Calculated properties

Task: estimate the PET-OMat-S (machine-learned potential) result for rhombohedral HfTi4C5 (R-3m).
Answer: lowest Γ-point phonon frequency excluding acoustic modes (imaginary reported as negative) 109.2 cm⁻¹

Task: estimate the r2SCAN result for monoclinic Co6InGa3Al2 (Cm).
Answer: enthalpy of formation -0.18 eV per atom

Q: What does LDA give for MgHgS2 (P3m1)?
A: The directional harmonic mean hole mass ⟨1/mh*⟩⁻¹ is 0.297 m_e, the Voigt–Reuss–Hill shear modulus is 13.45 GPa, the Hill-averaged Young's modulus is 37.70 GPa, the C11 is 83.08 GPa and the C12 is 58.19 GPa.

Task: estimate the mBJ result for cubic LiBa4Nb3O12 (Im-3m).
Answer: electron effective mass m* 1.10 m_e

Task: estimate the v2-sregTM result for tetragonal Cu2CoGaSe4 (I-42m).
Answer: DOS within ~0.2 eV of EF 0.382 states/eV per atom, near-EF spin polarization 53.81 % and maximum site-projected spin moment 2.019 μ_B

Q: What does WC give for rhombohedral CaIn2 (R-3m)?
A: The V/N is 28.6 Å3/atom.

Q: What does SCAN give for rhombohedral MgCdZn2O4 (R3m)?
A: The calculated minimum vertical band gap is 0.717 eV.

Task: estimate the LAK result for cubic V3Zn (Pm-3m) (at the lattice parameters of V3Ag).
Answer: magnetization M 0.51 μB/atom

Q: What does PBEsol give for tetragonal Ta4CO2N (P4/mmm)?
A: The enthalpy of formation is -1.10 eV per atom.

Q: What does r2SCAN give for tetragonal Mn2Ni2PdCu (I4mm)?
A: The V/N is 12.8 Å3/atom.

Q: What does rVV10 give for triclinic C18H14O2Se2 (P-1) (+1.5% (010) biaxial strain, out-of-plane dimension fixed) (remark: doubtful)?
A: The directional harmonic mean hole mass ⟨1/mh*⟩⁻¹ is 1.593 m_e.

Task: estimate the HSE06 result for tetragonal Ca4Cu8PbGeAs6 (I-42m).
Answer: DOS within ~0.4 eV of EF 0.218 states/eV per atom

Task: estimate the r2SCAN result for GaAlNAs (Pmm2).
Answer: DOS within ~0.2 eV of EF 0.111 states/eV per atom

Task: estimate the PBEsol result for ZrAl3-type Pd3In (-1.5% (110) biaxial strain, out-of-plane dimension fixed).
Answer: DOS within ~0.2 eV of EF 0.501 states/eV per atom, strain energy 8.982 meV/atom and ⟨σ∥⟩ (tension positive) -6.326 GPa

Q: What does PBEsol give for orthorhombic Hf2SnGeO8 (Imm2)?
A: The ΔE vs. Immm order is 27.90 meV/atom.

Q: What does r2SCAN give for BaLi2GeS4 (I-42m)?
A: The V/N is 22.7 Å3/atom.

Task: estimate the HSE06 result for orthorhombic Re5Ag3 (Cmm2).
Answer: V/N 15.7 Å3/atom

Q: What does PBEsol give for monoclinic GeSi8C (Cm)?
A: The unit cell dimension a is 19.34 Å, the lattice parameter b is 3.685 Å, the cell parameter along the c axis is 5.218 Å, the theoretical density is 2.869 g cm⁻³, the average nearest-neighbor distance ⟨dNN⟩ is 2.179 Å and the β angle of the conventional unit cell is 105.6 degrees.

Task: estimate the HSE06+D3(BJ) result for monoclinic C2H6Mg (P2_1/c).
Answer: V/N 8.2 Å3/atom

Q: What does PET-OMAD-S (machine-learned potential) give for tetragonal LaRuC2 (P4_1)?
A: The enthalpy of formation is -0.14 eV per atom.

Q: What does PBEsol give for rhombohedral cadmium hafnate (R-3)?
A: The compression modulus is 155 GPa.

Q: What does LDA give for monoclinic PdNb2Se6 (C2/m) (+1.5% (100) biaxial strain)?
A: The DOS within ~0.2 eV of EF is 0.563 states/eV per atom.

Task: estimate the r2SCAN-L result for monoclinic Ge3Si4C3 (Cm) (+1% (100) biaxial strain).
Answer: DOS within ~0.2 eV of EF 0.085 states/eV per atom

Task: estimate the r2SCAN result for Zr2Nb2Ge3 (C2/m).
Answer: enthalpy of formation -0.49 eV per atom

Task: estimate the rev-vdW-DF2 result for orthorhombic ZrSc5AlAs2 (Amm2) (remark: doubtful: it includes the strain energy of another functional's geometry).
Answer: enthalpy of formation -0.72 eV per atom

Q: What does r2SCAN give for monoclinic Cu2PbSeS2 (Cc)?
A: The DOS within ~0.4 eV of EF is 0.563 states/eV per atom, the Voigt–Reuss–Hill shear modulus is 18.83 GPa, the Hill-averaged Young's modulus is 51.41 GPa, the Poisson's ratio (Voigt–Reuss–Hill average) is 0.365, the longitudinal wave velocity of the polycrystalline aggregate is 3.855 km/s and the transverse wave speed cT in a polycrystalline solid is 1.778 km/s.

Q: What does PET-OMat-S (machine-learned potential) give for tetragonal Ba2Pt2Pd2Sb3 (I-4m2)?
A: The enthalpy of formation is -0.74 eV per atom.

Task: estimate the PBEsol result for tetragonal Ti3RuZn2 (P4/mmm).
Answer: V/N 14.6 Å3/atom

Q: What does PBEsol give for tetragonal CoPt2Ni5 (I4/mmm) (-1.5% strain applied along the [001] axis)?
A: The calculated band gap is 0.00 eV.

Q: What does HSE06 give for monoclinic ScCrW4 (Cm) (P = 6 GPa)?
A: The DOS within ~0.2 eV of EF is 0.531 states/eV per atom.

Task: estimate the rSCAN result for hexagonal FeNiAs (P-62m).
Answer: magnetization M 0.92 μB/atom

Q: What does HSE06 give for monoclinic RbUO3Cl (P2_1/m)?
A: The calculated minimum vertical band gap is 3.834 eV.